Within scalar-relativistic r²SCAN, an isolated pair of neutral Rb and Y atoms (lowest electronic state found, the interaction energy over the bare nuclei's repulsion) (remark: not checked against measurements) is found to have a screening function (0.7 Å apart) of 0.0242, a screening function (0.8 Å apart) of 0.0176, a screening function (0.9 Å apart) of 0.0131, a screening function (1 Å apart) of 0.00978, a screening function (1.1 Å apart) of 0.00739 and a screening function (1.2 Å apart) of 0.00559.
Within HSE06, bismuth adatom on a free-standing trigonal-prismatic (2H) MoS₂ monolayer is found to have a most stable charge with Fermi level in mid gap of 0.00 e, a highest stable charge of 1 e and a lowest stable charge of 0.00 e.
RuCp2 adsorbed on amorphous SiO2 with 4.1 F per nm² (undissociated, 0.69 molecules/nm²) was studied in HSE06-D3//r²SCAN+rVV10 (remark: not checked against measurements; one small patch, and a learned potential made the glass; the surface is metastable, as it has a lower form), where its adsorption energy (negative if bound) equals -0.70 eV.
Within transition-state theory on rev-vdW-DF2//r²SCAN+rVV10 (no better than guessing on published processes), the initial uptake of tricarbonyl(trimethylenemethane)ruthenium after the inhibitor acetylacetone (enol) (100 Pa; a layer with a one-molecule gap in each cell wherever it stays) on clean TiN(100) versus amorphous SiO₂ with a surface OH density of 4.1 per nm² (precursor supplied at 10 Pa) (remark: this method missed its lab check on sticking probabilities; first steps on ideal surfaces, not a film's selectivity; one patch of a glass that a learned potential made; the reference surface relaxed to a lower form; the slab has a lower form; this approach missed its lab check on selectivity; uptake on TiN(100) may be too low) is found to have a log10 of the uptake rate on TiN(100) over that on SiO2 (150 °C) of -26.2.
the gas-phase ion-pair formation e⁻ + Cu(NEtMe) → Cu⁻ + NEtMe⁺ (rearranged) + e⁻ was studied in B2GP-PLYP-D3(BJ)//ωB97X-D3(BJ) (remark: not checked against measurements), where its thermochemical threshold energy at 0 K equals 6.07 eV.
the gas-phase reaction cyclo[CH2CH2CH2CH2CH2CH2CHCH] → cyclo[CH2CH2CH2CHCHCH2CHCH] + H2 was studied in CCSD(T)//PBE0-D3(BJ) (remark: not checked against measurements), where its reaction enthalpy at 298 K equals 106.9 kJ/mol.
Within PBEsol ΔSCF on r²SCAN+rVV10 geometries, a surface Ru atom (bonded to H, O and 9 Ru; 1.1 Å below the adsorbate-free surface's top heavy atom; one of 2 alike) beside reacted PH3 (split into PH2 (on Ru) and H (on Ru)) on O(2×2)/Ru(0001) surface with hcp-site O at 1/4 ML coverage (surface coverage 0.99 nm⁻²) (remark: its lab check passed, but had no case like this; other products may be lower) is found to have a core-level Ru 3d5/2 binding energy (from the Fermi level, calibrated to one measured line) of 280.03 eV and a core-level Ru 3d5/2 binding-energy shift (relative to the substrate's own line) of 0.04 eV.
initially bare TiN(100), after adsorbing 1.4 O per nm² (0.71 nm² cell) was studied in RPBE//r²SCAN+rVV10 (remark: a rebuilt layer, which a real surface needn't reach), where its work function equals 4.04 eV and its change in work function from the unmodified surface equals 1.41 eV.
CH₂ on an otherwise clean Rh(111) surface (undissociated, 1.01 molecules/nm²) was studied in rev-vdW-DF2 (remark: the same calculation in r2SCAN+rVV10 missed its lab check; at best metastable, as a reacted form is lower in r2SCAN+rVV10), where its adsorption energy (negative if bound) equals -4.44 eV.
Within LAK with a full core hole on r²SCAN geometries, an O atom (neighbours In at 2.04 Å (which has 5 O), In at 2.05 Å (5 O), In at 2.14 Å (5 O)) in amorphous-phase In₂O₃ (pristine structure from quench run 2, 1 eV line broadening, absolute energy scale set by the measured peak of ZnO) (remark: not checked against measurements; a learned potential made the glass) is found to have a peak cross-section of the O K-edge absorption (1st of 3 peaks) of 1.01 Mb, a peak cross-section of the O K-edge absorption (2nd of 3 peaks) of 0.77 Mb and a peak cross-section of the O K-edge absorption (3rd of 3 peaks) of 0.54 Mb.
Off-center Ti on Co's site in CoSi₂ (space group No. 225) was studied in r2SCAN (remark: not checked against measurements), where its formation energy relative to that of Ti's most stable site (extreme Co-rich limit, where a native defect costs no energy) equals 2.70 eV, its formation energy relative to that of Ti's most stable site (extreme Si-rich limit, where a native defect costs no energy) equals 1.76 eV and its formation energy relative to that of Ti's most stable site (chemical potentials midway between their two extremes) equals 2.23 eV.
H interstitial in amorphous In-Ga-Zn-O (In:Ga:Zn = 2:1:2) (charge -1, hydroxyl O bonded to Zn at 1.92 Å and In at 2.46 and 2.59 Å, next O at 1.73 Å from H) was studied in r2SCAN (remark: a learned potential made the glass; this method's wavenumbers just missed their lab check), where its harmonic O-H stretch wavenumber equals 3192 cm-1, its O-H bond length equals 0.992 Å and its Bader charge of H equals 0.62 e.
One impact of a neutral 25 eV F atom on fluorinated monoclinic HfO2(-111), with 18.3 F per nm² (incident along the normal, on a line that passes 1.14 Å from F 1.0 Å above the top and 1.30 Å from Hf 0.5 Å below the top, slab at 0 K, at the moment of the greatest force on the projectile) was studied in r²SCAN molecular dynamics (remark: one trajectory, not a mean), where its force on the projectile equals 19.7 eV/Å, its distance from the projectile to the nearest O atom equals 1.35 Å, its depth of the projectile (below the host's highest atom, negative above it) equals 1.19 Å and its kinetic energy of the projectile equals 5.00 eV.
Within ωB97X-D3(BJ), gaseous HfF(NMe2)2⁺ (singlet, cation of: bis(dimethylamido)fluorohafnium) is found to have a Hirshfeld charge on the Hf atom of 1.11 e, a Hirshfeld charge on the F atom of -0.25 e and a Hirshfeld charge on each dimethylamido ligand of 0.07 e.
gaseous V(O)H⁺ (doublet, cation of: hydridooxovanadium) was studied in ωB97X-D3(BJ), where its zero-point energy equals 0.239 eV.
Within r²SCAN+rVV10, pseudomorphic Ir/Fe(100) is found to have a biaxial misfit strain (positive if stretched) (against its own fcc (100)) of 5.3 %.
Within HSE06 (partly with r²SCAN force constants) + T-matrix and Boltzmann transport, a F-on-O substitution (FO) in rutile SnO₂ (q = +1, defect density 1×10²⁰ cm⁻³, without phonon-carrier scattering) (remark: the same calculation in r2SCAN missed its lab check on dopants that give free carriers; the defect's scattering is probably a little low) is found to have a lattice thermal conductivity at 300 K (perpendicular to c) of 37.6 W/(m K) and a lattice thermal conductivity at 300 K (along c) of 55.3 W/(m K).
Within LAK, TiN(111)/m-HfO₂(001)/TiN(111) stack with an interstitial O (interface 1, 0.9 Å from the electrode's surface plane, 6.3×10¹³ /cm²) (remark: one site in one model; only its sign was checked against measurements) is found to have a shift of the electron barrier (positive if the effective work function rises) of 0.04 eV.
gaseous Al(NMe2) (name: (dimethylamido)aluminium) was studied in binary-encounter-Bethe (BEB) theory on Hartree-Fock orbitals with an ωB97M-V threshold (remark: not checked against measurements), where its electron-impact ionization rate coefficient (Maxwellian electrons, kT = 2 eV) equals 7.8e-16 m³/s, its electron-impact ionization rate coefficient (Maxwellian electrons, kT = 3 eV) equals 4.5e-15 m³/s, its electron-impact ionization rate coefficient (Maxwellian electrons, kT = 5 eV) equals 2.2e-14 m³/s and its electron-impact ionization rate coefficient (Maxwellian electrons, kT = 10 eV) equals 9.3e-14 m³/s.
wurtzite AlN doped with 4.17% B on the cation sites ((0001) film, +3% biaxial strain, one Al₄₆B₂N₄₈ SQS, single-domain) was studied in LDA (remark: not checked against measurements), where its elastic constant C11 equals 349 GPa, its elastic constant C12 equals 104 GPa, its elastic constant C13 equals 113 GPa, its elastic constant C33 equals 284 GPa and its elastic constant C44 equals 128 GPa.
aqueous [Ga(C2H3O3)(H2O)4]²⁺ (octahedral, singlet, ligand bound by 1 alcohol OH and 1 carboxyl O, protonated at coordinated alcohol O; ligand, in any protonation state: glycolate) was studied in ωB97M-V/SMD//B3LYP-D4 with no outer waters, where its Wiberg bond order from Ga to the ligand's carboxyl O equals 0.49, its Wiberg bond order from Ga to the ligand's alcohol OH equals 0.37, its lowest Wiberg bond order from Ga to water equals 0.38 and its highest Wiberg bond order from Ga to water equals 0.41.
amorphous InGaZnO_x (In/Ga/Zn molar ratio 2/1/1) (no defects) was studied in HSE06 on r²SCAN geometries (remark: such values missed their lab check; a learned potential made the glass), where its mean size of the quadrupole coupling C_Q of ¹⁷O (mean over 7 quenched samples) equals 3.72 MHz, its mean size of the quadrupole coupling C_Q of ¹⁷O (lowest of 7 quenched samples) equals 3.48 MHz, its mean size of the quadrupole coupling C_Q of ¹⁷O (highest of 7 quenched samples) equals 3.96 MHz, its scatter (1σ) of the mean size of the quadrupole coupling C_Q of ¹⁷O (over 7 quenched samples) equals 0.19 MHz, its mean size of the quadrupole coupling C_Q of ⁶⁷Zn (mean over 7 quenched samples) equals 23.3 MHz and its mean size of the quadrupole coupling C_Q of ⁶⁷Zn (lowest of 7 quenched samples) equals 20.7 MHz.
Within PBEsol, the solute W on the (110) surface of Mo (space group No. 229) (surface: vicinal (5 4 1̄), unreconstructed, step direction: [11̄1], terrace width: 11.5 Å, coverage: 1 W per 8.1 Å of step, site: step-attached adatom) (remark: converged only to about 0.04 eV) is found to have a change in the work function from the clean surface's of -0.07 eV.
a vacuum-separated ZrO₂ (100) slab containing 5 cation planes and constructed from the non-centrosymmetric orthorhombic structure (space group Pca2_1) (bare slab, polar direction along c) was studied in r²SCAN+rVV10 (remark: not checked against measurements; it may have no barrier to the lower form; only metastable), where its mean cation Bader charge in cation layer 1 (counted from the surface, mean of both faces) equals 2.60 e, its mean cation Bader charge in cation layer 2 (counted from the surface, mean of both faces) equals 2.67 e and its mean cation Bader charge in cation layer 3 (counted from the surface, mean of both faces) equals 2.68 e.
Within ωB97M-V/SMD//B3LYP-D4, the third transition state in the aqueous cleavage of the Ge-H bond of GeH(GeH3)(OH)-H (a cluster model of germanium) by OH⁻ (3 further explicit waters, etchant at 1 mol/L, associative path; at this point: H transfer) is found to have an intrinsic atomic orbital charge on the central Ge of 1.03 e and an intrinsic atomic orbital charge on the leaving H of -0.42 e.
Within ωB97M-V/C-PCM//B3LYP-D4, the aqueous cleavage of the Si-O bond of Si(OH)2-O in the ring Si(OH)2O(SiH2O)2 (a cluster model of strained SiO2) by HF with H3O⁺ (associative reaction path, 1 M etchant as a preformed complex, 3 added explicit waters) (remark: this method missed its lab check; the change with temperature is unreliable) is found to have a log10 of the Eyring rate per bond in s⁻¹ (80 °C, 1 mol/L of preassociated etchant) of 0.0.
P on Zn's site in wurtzite ZnO (space group P63mc) (charge +3, atom: O with 1 P at 1.57 Å and 1 Zn at 2.25 Å, 1.6 Å from the defect) was studied in r²SCAN ΔSCF (remark: such values missed their lab check), where its core-level O 1s binding-energy shift (relative to the perfect crystal) equals 3.15 eV, its initial-state part of the O 1s shift (relative to the perfect crystal) equals 2.62 eV and its final-state (screening) part of the O 1s shift (relative to the perfect crystal) equals 0.53 eV.
S on Ni's site in MnP-type NiSi (space group Pnma) was studied in PBEsol (remark: not checked against measurements), where its lowest principal value of the elastic dipole (positive if it expands the crystal) equals 8.7 eV, its middle principal value of the elastic dipole (positive if it expands the crystal) equals 12.5 eV and its highest principal value of the elastic dipole (positive if it expands the crystal) equals 13.6 eV.
Within r2SCAN, an O atom (bonded to 2 In and 2 Zn at 1.98 to 2.16 Å) in amorphous InGaZnO_x (In/Ga/Zn molar ratio 3/1/2) (defect-free, melt-quenched sample 6) (remark: such values missed their lab check; a learned potential made the glass) is found to have a quadrupole coupling C_Q of ¹⁷O of 2.76 MHz and a field-gradient asymmetry η of 0.55.
Within HSE06 on r²SCAN geometries, an O atom (bonded to 2 In, 1 Ga and 1 Zn; 2.98 Å from the defect) at an O vacancy holding one H (charge +1; as H on metal; the missing O was bonded to 1 In, 1 Ga and 1 Zn; nearest metals In at 1.7 Å, Ga at 2.1 Å, Zn at 2.2 Å, Zn at 2.8 Å and Ga at 3.0 Å) in InGaZnO₄ (amorphous, quench rate = 3 K/ps) (remark: such values missed their lab check; a learned potential made the glass) is found to have a quadrupole coupling C_Q of ¹⁷O of 3.73 MHz.
Within r²SCAN with HSE06 band edges + a polaron self-interaction correction, a Gd-on-Zr substitution (GdZr) in ordered Hf₀.₅Zr₀.₅O₂ (space group No. 2) (atomically ordered alloy) (remark: a charge may not be stable; this method missed its lab check on levels) is found to have a zero phonon line (electron capture at charge 0) of 4.61 eV, a relaxation energy (electron capture at charge 0) of 1.05 eV, a mean phonon energy (electron capture at charge 0) of 49 meV, a lower bound on the Huang Rhys factor (electron capture at charge 0) of 21.4, a classical barrier to nonradiative capture (electron capture at charge 0) of 3.01 eV and an emission width at 300 K (electron capture at charge 0) of 0.62 eV.
the gas-phase dissociative electron attachment e⁻ + NEt → CH3CHN⁻ + H (parent molecule: ethylnitrene) was studied in PBE0-D3(BJ)//ωB97X-D3(BJ) (remark: not checked against measurements), where its thermochemical threshold energy at 0 K equals 0.82 eV.